DFT (PBEsol) predicts that tetragonal Fe₄CoPt₃ in I4/mmm, tetragonal has a volume of 12.8 Å³ per atom. DFT (PBEsol) gives tetragonal Sc₂GeO₅ in I4₁/amd, tetragonal an electron effective mass of 0.61 electron masses.